Calculations on the Si$_\text{Ga}$ defect in indium gallium aluminum antimonide (In$_{2}$Ga$_{2}$AlSb$_{5}$) [I$\bar{4}$m2] (substitution level 1/6) with HSE06 yield a calculated widest gap near the Fermi level of 0.470 eV and a calculated gap between filled and empty levels of 0.000 eV.
With revM06, we obtain for As substituting for Po in Ba2CdPoO6 [Fm-3m] (1 in 4) (remark: doubtful: the moment doesn't fit the electron count, so bands are partly filled on this k-mesh) a calculated widest gap near the Fermi level of 1.551 eV, a calculated gap between filled and empty levels of 0.000 eV, a net spin moment of the cell of 0.500 μB and a largest spin moment on one atom of 0.122 μB.